Calculated properties

(110) Tl5Br4I surface (I4/mmm), 13.3-Å-thick slab by HSE06 -> calculated band-gap energy 3.1 eV
Cu2ZnSnSeSTe2 (Cm) by PET-MAD-S 1.6 (machine-learned potential) -> mixing energy relative to Cu2ZnSnSe2Te2 and Cu2ZnSnS2Te2 in the Fmm2 structure -1.513 meV atom⁻¹